First-principles data

clean Si(001)-2x1, rebonded SB-stepped, reaction AsH2C(CH3)3(g) → AsHC(CH3)3* + H* (dissociative adsorption) at two neighbouring rebonded atoms at a step's foot (bare Si and bare Si), 4.73 nm² cell
functional: r²SCAN+rVV10
remark: a structure isn't fully relaxed; the steps were kept buckled, though a level form with spins is lower in some methods
length of the new As-Si bond in the product: 2.38 Å
length of the new H-Si bond in the product: 1.49 Å